DFT results

At the PBE level, a (111)-oriented bcc indium surface (4.3 Å thick film) (remark: doubtful) shows a density of electronic states g(E) within roughly 0.2 eV on either side of the Fermi level of 0.392 states/eV per atom.